First-principles data

According to a mean-field microkinetic model on RPBE//rev-vdW-DF2 (worse than guessing on published processes), Ir thermal ALD on Ir(111) with IrCl3 as the precursor and HCHO as the co-reactant (doses: 10 Pa for 2 s then 100 Pa for 10 s, with 5 s purges) (remark: this model missed its lab check; no growth of Ir; that may be false, as this functional puts deposition too far uphill) has a net Ir growth per cycle at 100 °C of 0.00 atoms/nm².